Within HSE06 hybrid DFT, the Mo_i (q = 0) defect in monoclinic potassium dithiomolybdate in C2/c, monoclinic (28-atom supercell, elemental reference states) (remark: doubtful) is found to have a defect formation energy of 2.7 eV.